With rev-vdW-DF2, we obtain for an adatom of Cl on free-standing monolayer 2H-MoS2 a most stable charge state for EF at midgap of 0.00 e.
Calculations on Ni substitutional at the W site of freestanding single-layer 2H-WSe2 with r2SCAN+rVV10 yield a most stable charge state for EF at midgap of 0.00 e.
Calculations on a 2% biaxially stretched free-standing 2H-WS2 monolayer containing one tungsten monovacancy with HSE06 hybrid DFT yield a most stable charge state for EF at midgap of 0.00 e, a maximum stable defect charge q_max of 0.00 e and a lower limit of the stable charge-state range of -1 e.